{"compound": "trigonal Nb2W2MoC5", "space_group": "P3m1, trigonal", "method": "PET-OMat-S (machine-learned potential)", "G_Hill [GPa]": 183.3, "VRH Young's modulus [GPa]": 462.2, "C11 [GPa]": 560.9, "C12 [GPa]": 191.7, "C13 [GPa]": 163.3, "C33 [GPa]": 753.8}